DFT results

Crystal & Space group & Case & Functional & Remark & Result \\
\hline
β-Ga2O3 & C2/m & S on O's site next to Zn on Ga's site, charge -1, on the O site with 3 Ga at 1.84 to 1.94 Å and the Ga site with 4 O at 1.84 to 1.87 Å, atom: Zn with 3 O at 1.89 to 1.93 Å and 1 S at 2.21 Å, part of the defect & r²SCAN ΔSCF & such values missed their lab check, which had only other elements & Zn 2p core-level shift with respect to Zn_Ga in the -1 charge state 0.25 eV; initial-state component of the Zn 2p XPS chemical shift, referenced to zinc substituting for gallium in the -1 charge state 1.00 eV; core-hole screening contribution to the Zn 2p binding-energy shift with respect to substitutional Zn_Ga with charge -1 -0.75 eV \\
amorphous Ga-Zn oxide (Ga:Zn = 1:1) & - & Zn atom (with a share of the trapped electrons; neighbours O at 1.88, 2.09 and 2.23 Å; nearest metal Ga at 2.34 Å; 1.87 Å from the defect) at an O vacancy (charge 0; the missing O was bonded to 2 Ga and 1 Zn; nearest metals Ga at 1.4 Å, Zn at 1.9 Å, Ga at 2.0 Å, Ga at 3.3 Å and Ga at 3.4 Å) & HSE06 ΔSCF on r²SCAN geometries & not checked against measurements; a learned potential made the glass & Zn 2p core-level shift (CLS) from the mean Zn binding energy in the pristine film -0.50 eV \\
amorphous Ga-Zn-O with Ga:Zn = 1:2 & - & Zn atom (neighbours O at 1.95, 1.96 and 2.05 Å; H at 1.64 Å; nearest metal Zn at 2.65 Å; 1.64 Å from the defect) at an O vacancy holding two H (charge +2; as one H on metal and a hydroxyl; the missing O was bonded to 1 Ga and 3 Zn; nearest metals Zn at 1.7 Å, Zn at 2.0 Å, Zn at 2.9 Å, Ga at 3.0 Å and Zn at 3.1 Å) & r²SCAN ΔSCF & not checked against measurements; a learned potential made the glass; includes a lasting rearrangement of the glass; without the cell's charged background, about 0.2 eV higher per unit of positive charge & Zn 2p core-level shift (CLS) from the mean Zn binding energy in the pristine film 0.90 eV \\
amorphous phase of In-Ga-Zn-O with 2:3:1 cation stoichiometry & - & Zn atom (with a share of the trapped electrons; neighbours O at 1.92, 1.93 and 1.98 Å; nearest metal Ga at 2.32 Å; 4.32 Å from the defect) at interstitial H (charge -1; as a hydroxyl; nearest metals In at 2.6 Å, Ga at 2.8 Å, In at 2.9 Å, Ga at 3.0 Å and In at 3.1 Å) & LAK ΔSCF on r²SCAN geometries & not checked against measurements; a learned potential made the glass; metals trap two of the electrons, and in HSE06 such forms are almost never as stable as charge +1; includes a lasting rearrangement of the glass; without the cell's charged background, about 0.2 eV higher per unit of positive charge & Zn 2p core-level shift (CLS) from the mean Zn binding energy in the pristine film -0.75 eV \\
amorphous phase of In-Ga-Zn-O with 1:4:1 cation stoichiometry & - & Zn atom (neighbours O at 1.99, 2.07, 2.11 and 2.49 Å; H at 1.72 Å; nearest metal Ga at 2.93 Å; 1.72 Å from the defect) at an O vacancy holding two H (charge +2; as one H on metal and a hydroxyl; the missing O was bonded to 1 In, 1 Ga and 1 Zn; nearest metals Ga at 2.1 Å, Zn at 2.2 Å, In at 2.7 Å, Ga at 2.8 Å and Zn at 3.1 Å) & LAK ΔSCF on r²SCAN geometries & not checked against measurements; a learned potential made the glass; without the cell's charged background, about 0.2 eV higher per unit of positive charge & Zn 2p core-level shift (CLS) from the mean Zn binding energy in the pristine film 1.07 eV \\
amorphous phase of In-Ga-Zn-O with 3:1:2 cation stoichiometry & - & Zn atom (neighbours O at 1.91, 1.91 and 2.01 Å; H at 1.70 Å; nearest metal In at 2.97 Å; 1.7 Å from the defect) at interstitial H (charge -1; as H on metal; nearest metals Zn at 1.7 Å, In at 1.9 Å, In at 2.2 Å, In at 2.8 Å and In at 3.2 Å) & LAK ΔSCF on r²SCAN geometries & not checked against measurements; a learned potential made the glass; usually not the lowest form at this charge; without the cell's charged background, about 0.2 eV higher per unit of positive charge & Zn 2p core-level shift (CLS) from the mean Zn binding energy in the pristine film 0.19 eV \\
amorphous phase of In-Ga-Zn-O with 3:1:1 cation stoichiometry & - & Zn atom (neighbours O at 1.88, 1.91 and 1.93 Å; nearest metal In at 3.02 Å), defect-free quenched configuration #6 & LAK ΔSCF on r²SCAN geometries & not checked against measurements; a learned potential made the glass & Zn 2p core-level shift (CLS) from the mean Zn binding energy in the pristine film 0.83 eV \\
amorphous phase of In-Ga-Zn-O with 4:2:3 cation stoichiometry & - & nearest metal to an H on metal at interstitial H (charge -1) & r²SCAN ΔSCF & not checked against measurements; a learned potential made the glass; without the cell's charged background, about 0.2 eV higher per unit of positive charge; some sites include a lasting rearrangement of the glass; most sites probably have a lower form & Zn 2p BE shift vs. the defect-free film's Zn mean (lowest of 8 Zn sites) -0.35 eV; Zn 2p core-level shift (CLS) from the mean Zn 2p BE of the defect-free film, maximum across the 8 sites that are Zn 0.15 eV; chemical shift of the Zn 2p binding energy with respect to its average in the defect-free film, averaged over the 5 Zn atoms bound to 3 O and 1 H 0.09 eV \\
zinc-blende ZnS & F-43m & Al on Zn's site next to interstitial H, charge 0, atom: Zn with 4 S at 2.34 to 2.38 Å, 2.3 Å from the defect & PBEsol ΔSCF on r²SCAN geometries & such values missed their lab check, which had only other elements & ΔE_B(Zn 2p) relative to the perfect crystal -0.12 eV \\
amorphous phase of In-Ga-Zn-O with 2:1:2 cation stoichiometry & - & Zn atom (neighbours O at 1.92, 2.00 and 2.02 Å; H at 1.63 Å; nearest metal In at 3.05 Å; 1.63 Å from the defect) at an O vacancy holding one H (charge +1; as H on metal; the missing O was bonded to 3 In and 1 Zn; nearest metals In at 1.8 Å, Zn at 2.0 Å, In at 2.2 Å, Ga at 3.5 Å and Zn at 3.7 Å) & HSE06 ΔSCF on r²SCAN geometries & not checked against measurements; a learned potential made the glass; includes a lasting rearrangement of the glass; without the cell's charged background, about 0.2 eV higher per unit of positive charge & Zn 2p core-level shift (CLS) from the mean Zn binding energy in the pristine film 0.22 eV \\
amorphous In-Zn-O with In:Zn = 1:5 & - & Zn atom (neighbours O at 1.94, 1.95 and 1.99 Å; H at 1.63 Å; nearest metal Zn at 3.00 Å; 1.64 Å from the defect) at an O vacancy holding two H (charge 0; as two H on metals; the missing O was bonded to 4 Zn; nearest metals Zn at 1.9 Å, Zn at 1.9 Å, Zn at 2.3 Å, Zn at 2.4 Å and Zn at 3.1 Å) & HSE06 ΔSCF on r²SCAN geometries & not checked against measurements; a learned potential made the glass & Zn 2p core-level shift (CLS) from the mean Zn binding energy in the pristine film -0.23 eV \\
amorphous phase of In-Ga-Zn-O with 1:1:2 cation stoichiometry & - & Zn atom (neighbours O at 1.90, 2.01 and 2.07 Å; H at 1.68 Å; nearest metal Zn at 2.63 Å; 1.68 Å from the defect) at interstitial H (charge -1; as H on metal; nearest metals Zn at 1.7 Å, Zn at 1.8 Å, Zn at 2.8 Å, Zn at 3.0 Å and In at 3.0 Å) & LAK ΔSCF on r²SCAN geometries & not checked against measurements; a learned potential made the glass; usually not the lowest form at this charge; without the cell's charged background, about 0.2 eV higher per unit of positive charge & Zn 2p core-level shift (CLS) from the mean Zn binding energy in the pristine film -0.56 eV \\
amorphous phase of In-Ga-Zn-O with 1:3:2 cation stoichiometry & - & Zn atom (neighbours O at 1.94, 1.95 and 2.05 Å; H at 1.76 Å; nearest metal Zn at 2.62 Å; 1.76 Å from the defect) at an O vacancy holding two H (charge +2; as one H on metal and a hydroxyl; the missing O was bonded to 1 Ga and 3 Zn; nearest metals Zn at 1.8 Å, Zn at 1.9 Å, Ga at 2.2 Å, Zn at 2.9 Å and Ga at 3.3 Å) & LAK ΔSCF on r²SCAN geometries & not checked against measurements; a learned potential made the glass; without the cell's charged background, about 0.2 eV higher per unit of positive charge & Zn 2p core-level shift (CLS) from the mean Zn binding energy in the pristine film 0.28 eV \\
amorphous In-Zn-O with In:Zn = 1:2 & - & metal atom (of those within 4 Å) whose 1s level changes most at interstitial H (charge +1) & HSE06 ΔSCF on r²SCAN geometries & not checked against measurements; a learned potential made the glass; without the cell's charged background, about 0.2 eV higher per unit of positive charge; some sites aren't minima in HSE06; some sites include a lasting rearrangement of the glass & Zn 2p XPS binding-energy shift from the element's average in the defect-free film (mean over 21 Zn-occupied sites) 0.26 eV; Zn 2p BE shift vs. the defect-free film's Zn mean (lowest of 21 Zn sites) -0.24 eV; Zn 2p core-level shift (CLS) from the mean Zn 2p BE of the defect-free film, maximum across the 21 sites that are Zn 0.57 eV; ΔE_B(Zn 2p) relative to the Zn average in the defect-free film (mean of the 17 sites coordinated to 4 O) 0.29 eV; ΔE_B(Zn 2p) relative to the Zn average in the defect-free film (mean of the 3 sites coordinated to 5 O) 0.00 eV \\
amorphous phase of In-Ga-Zn-O with 1:2:1 cation stoichiometry & - & metal atom (of those within 4 Å) whose 1s level changes most at an O vacancy (charge +2) & HSE06 ΔSCF on r²SCAN geometries & not checked against measurements; a learned potential made the glass; without the cell's charged background, about 0.2 eV higher per unit of positive charge; some sites include a lasting rearrangement of the glass & Zn 2p XPS binding-energy shift from the element's average in the defect-free film (mean over 12 Zn-occupied sites) 0.73 eV; Zn 2p BE shift vs. the defect-free film's Zn mean (lowest of 12 Zn sites) -0.26 eV; Zn 2p core-level shift (CLS) from the mean Zn 2p BE of the defect-free film, maximum across the 12 sites that are Zn 1.15 eV; ΔE_B(Zn 2p) relative to the Zn average in the defect-free film (mean of the 6 sites coordinated to 3 O) 0.87 eV; ΔE_B(Zn 2p) relative to the Zn average in the defect-free film (mean of the 6 sites coordinated to 4 O) 0.58 eV \\
amorphous phase of In-Ga-Zn-O with 1:1:4 cation stoichiometry & - & Zn atom (neighbours O at 1.95, 2.00, 2.00 and 2.13 Å; H at 1.86 Å; nearest metal Zn at 2.95 Å; 1.86 Å from the defect) at interstitial H (charge -1; as H on metal; nearest metals Zn at 1.9 Å, In at 1.9 Å, Zn at 2.2 Å, Zn at 2.5 Å and Zn at 3.2 Å) & r²SCAN ΔSCF & not checked against measurements; a learned potential made the glass; usually not the lowest form at this charge; includes a lasting rearrangement of the glass; without the cell's charged background, about 0.2 eV higher per unit of positive charge & Zn 2p core-level shift (CLS) from the mean Zn binding energy in the pristine film -0.24 eV \\
a-Al₂O₃-coated a-InGaZnO₄ & - & Zn atom (bonded to 3 O at 1.84 to 1.99 Å; 4.0 Å from the defect's centre; 0.4 Å into the amorphous InGaZnO4 from the interface) at N on O's site with added H (charge +5; spin moment 1 μB; 3.7 Å into the amorphous InGaZnO4 from the interface) in a stack & r²SCAN ΔSCF on HSE06 geometries & atoms' shifts narrowly missed their lab check; one small model of the interface; the mean of any spin-split line; includes a wider rearrangement of the stack; an unsure alignment; atoms move off their sites & E_B(Zn 2p, with defect) − E_B(Zn 2p, same atom without defect) 2.06 eV \\
a-HfO₂-coated a-In₃GaZn₂O₈ & - & Zn atom (bonded to 1 H at 1.79 Å and 3 O at 1.90 to 1.98 Å; bonded to the added H; 1.4 Å into the amorphous In3GaZn2O8 from the interface) at an O vacancy with added 2 H (charge +2; 0.4 Å into the amorphous In3GaZn2O8 from the interface) in a stack & PBEsol ΔSCF on HSE06 geometries & atoms' shifts narrowly missed their lab check; one small model of the interface & Zn 2p binding energy shift relative to the average inside the defect-free amorphous In₃GaZn₂O₈ 0.76 eV; initial-state Zn 2p CLS vs. the mean line of the defect-free a-In₃GaZn₂O₈ interior 1.10 eV; final-state term in ΔE_B(Zn 2p), taking the interior mean of the defect-free amorphous In₃GaZn₂O₈ as zero -0.34 eV \\
zinc selenide (ZnSe) & - & Li-vacancy pair (LiZn–VZn), charge -1, atom: Zn with 3 Se at 2.37 to 2.40 Å, 4.4 Å from the defect & HSE06 ΔSCF on r²SCAN geometries & such values missed their lab check, which had only other elements & ΔE_B(Zn 2p) relative to the perfect crystal 0.41 eV \\
InGaZnO₄ in the amorphous phase & - & metal with a share of the trapped electrons at an O vacancy holding one H (charge -1; with two electrons trapped on metals) & r²SCAN ΔSCF & not checked against measurements; a learned potential made the glass; without the cell's charged background, about 0.2 eV higher per unit of positive charge; some sites may ionize in a larger cell; some sites include a lasting rearrangement of the glass; most sites are probably less stable than at charge +1 & Zn 2p XPS binding-energy shift from the element's average in the defect-free film (mean over 27 Zn-occupied sites) -0.07 eV; Zn 2p BE shift vs. the defect-free film's Zn mean (lowest of 27 Zn sites) -0.54 eV; Zn 2p core-level shift (CLS) from the mean Zn 2p BE of the defect-free film, maximum across the 27 sites that are Zn 0.53 eV; chemical shift of the Zn 2p binding energy with respect to its average in the defect-free film, averaged over the 5 Zn atoms bound to 2 O and 1 H 0.23 eV; ΔE_B(Zn 2p) relative to the Zn average in the defect-free film (mean of the 15 sites coordinated to 3 O) -0.15 eV; ΔE_B(Zn 2p) relative to the Zn average in the defect-free film (mean of the 5 sites coordinated to 4 O) -0.29 eV \\
amorphous Ga-Zn oxide (Ga:Zn = 2:1) & - & metal with a share of the trapped electrons at an O vacancy holding one H (charge -1; with two electrons trapped on metals) & LAK ΔSCF on r²SCAN geometries & not checked against measurements; a learned potential made the glass; without the cell's charged background, about 0.2 eV higher per unit of positive charge; some sites may ionize in a larger cell; some sites include a lasting rearrangement of the glass & Zn 2p XPS binding-energy shift from the element's average in the defect-free film (mean over 11 Zn-occupied sites) -0.12 eV; Zn 2p BE shift vs. the defect-free film's Zn mean (lowest of 11 Zn sites) -0.67 eV; Zn 2p core-level shift (CLS) from the mean Zn 2p BE of the defect-free film, maximum across the 11 sites that are Zn 0.30 eV \\
amorphous phase of In-Ga-Zn-O with 5:1:6 cation stoichiometry & - & Zn atom (with a share of the trapped electrons; neighbours O at 1.97, 2.01 and 2.16 Å; nearest metal In at 2.71 Å; 1.57 Å from the defect) at an O vacancy (charge 0; the missing O was bonded to 3 In and 1 Zn; nearest metals Zn at 1.6 Å, In at 2.1 Å, In at 2.3 Å, In at 2.8 Å and In at 2.9 Å) & LAK ΔSCF on r²SCAN geometries & not checked against measurements; a learned potential made the glass & Zn 2p core-level shift (CLS) from the mean Zn binding energy in the pristine film 0.30 eV \\
amorphous In-Zn-O with In:Zn = 1:1 & - & Zn atom (with a share of the trapped electrons; neighbours O at 1.98 and 1.98 Å; H at 1.67 Å; nearest metal In at 2.57 Å; 1.53 Å from the defect) at an O vacancy with one H 2.0 Å away (charge -1; as H on metal; the missing O was bonded to 3 In and 1 Zn; the metals nearest to the vacant site are Zn at 1.5 Å, In at 2.0 Å, In at 2.3 Å, In at 2.8 Å and In at 3.0 Å) & LAK ΔSCF on r²SCAN geometries & not checked against measurements; a learned potential made the glass; it may ionize in a larger cell; metals trap two of the electrons, and in HSE06 such forms are almost never as stable as charge +1; without the cell's charged background, about 0.2 eV higher per unit of positive charge & Zn 2p core-level shift (CLS) from the mean Zn binding energy in the pristine film 0.29 eV \\
amorphous In-Zn oxide (In:Zn = 1:3) & - & Zn atom (neighbours O at 1.80, 1.86 and 2.05 Å; nearest metal Zn at 3.01 Å; 2.32 Å from the defect) at an O vacancy (charge +2; the missing O was bonded to 1 In and 3 Zn; nearest metals Zn at 2.3 Å, Zn at 2.3 Å, Zn at 2.5 Å, In at 2.5 Å and Zn at 3.1 Å) & HSE06 ΔSCF on r²SCAN geometries & not checked against measurements; a learned potential made the glass; includes a lasting rearrangement of the glass; without the cell's charged background, about 0.2 eV higher per unit of positive charge & Zn 2p core-level shift (CLS) from the mean Zn binding energy in the pristine film 0.57 eV \\
a-Al₂O₃-coated a-InGaZn₄O₇ & - & Zn atom (bonded to 3 O at 1.88 Å; 2.6 Å from the defect's centre; 2.7 Å into the amorphous InGaZn4O7 from the interface) at an O vacancy (charge +2; 1.4 Å into the amorphous InGaZn4O7 from the interface) in a stack & PBEsol ΔSCF on HSE06 geometries & atoms' shifts narrowly missed their lab check; one small model of the interface & E_B(Zn 2p, with defect) − E_B(Zn 2p, same atom without defect) 0.95 eV; initial-state contribution to the Zn 2p core-level shift relative to the same atom without the defect 1.17 eV; final-state component of the Zn 2p CLS vs. the same atom in the defect-free cell -0.22 eV \\
amorphous Ga-Zn-O with Ga:Zn = 5:1 & - & Zn atom (neighbours O at 1.91, 1.96, 2.02 and 2.05 Å; nearest metal Ga at 2.72 Å), defect-free quenched configuration #6 & HSE06 ΔSCF on r²SCAN geometries & not checked against measurements; a learned potential made the glass & Zn 2p core-level shift (CLS) from the mean Zn binding energy in the pristine film 0.04 eV \\
amorphous In-Zn oxide (In:Zn = 2:1) & - & Zn atom (with a share of the trapped electrons; neighbours O at 1.92, 2.00 and 2.02 Å; nearest metal Zn at 2.41 Å; 1.82 Å from the defect) at an O vacancy with one H 3.7 Å away (charge -1; as H on metal; the missing O was bonded to 1 In and 2 Zn; the metals nearest to the vacant site are Zn at 1.7 Å, In at 1.8 Å, Zn at 1.8 Å, Zn at 3.0 Å and In at 3.4 Å) & LAK ΔSCF on r²SCAN geometries & not checked against measurements; a learned potential made the glass; it may ionize in a larger cell; metals trap two of the electrons, and in HSE06 such forms are almost never as stable as charge +1; without the cell's charged background, about 0.2 eV higher per unit of positive charge & Zn 2p core-level shift (CLS) from the mean Zn binding energy in the pristine film -0.51 eV \\
amorphous HfO2 on amorphous InGaZnO4 & - & Zn atom (bonded to 4 O at 1.91 to 2.17 Å; 2.3 Å from the defect's centre; 0.2 Å into the amorphous HfO2 from the interface) at interstitial H (charge +1; 1.0 Å into the amorphous InGaZnO4 from the interface) in a stack & HSE06 ΔSCF & atoms' shifts narrowly missed their lab check; one small model of the interface; the band offset between the layers probably has the wrong sign & Zn 2p binding energy shift relative to the average inside the defect-free amorphous InGaZnO₄ -0.31 eV \\
amorphous In-Ga-Zn oxide (In:Ga:Zn = 1:3:6) & - & Zn atom (neighbours O at 2.01, 2.02 and 2.06 Å; H at 1.69 Å; nearest metal Zn at 2.88 Å; 1.69 Å from the defect) at an O vacancy holding one H (charge +1; as H on metal; the missing O was bonded to 1 Ga and 3 Zn; nearest metals Zn at 1.8 Å, Zn at 1.8 Å, Zn at 2.7 Å, Zn at 2.9 Å and Ga at 2.9 Å) & r²SCAN ΔSCF & not checked against measurements; a learned potential made the glass; includes a lasting rearrangement of the glass; without the cell's charged background, about 0.2 eV higher per unit of positive charge & Zn 2p core-level shift (CLS) from the mean Zn binding energy in the pristine film 0.43 eV \\
a-SiO₂-coated a-InGaZnO₄ & - & Zn atom (bonded to 4 O at 1.94 to 2.22 Å and 1 Cl at 2.43 Å; bonded to the added Cl; 0.2 Å into the amorphous InGaZnO4 from the interface) at an O vacancy with added Cl (charge +1; 2.5 Å into the amorphous InGaZnO4 from the interface) in a stack & r²SCAN ΔSCF on HSE06 geometries & atoms' shifts narrowly missed their lab check; one small model of the interface; includes a wider rearrangement of the stack & E_B(Zn 2p, with defect) − E_B(Zn 2p, same atom without defect) 0.69 eV \\
CuAu-I ordered InGaAs₂ & - & Si-Zn pair (SiIn–ZnGa), In and Ga in alternate (001) planes (the real alloy is mostly random), charge 0, atom: Zn with 4 As at 2.46 to 2.54 Å, part of the defect & HSE06 ΔSCF on r²SCAN geometries & such values missed their lab check, which had only other elements; one k-point can split like atoms by about 0.3 eV & Zn 2p core-level shift with respect to Zn_Ga in the -1 charge state 0.28 eV \\